alpha-calcium difluoride, O$_{F}$ by DFT (r2SCAN) (remark: the spin is unsure) → m$_{loc}$(O), q = 0, PAW-sphere projection 0.72 μ_B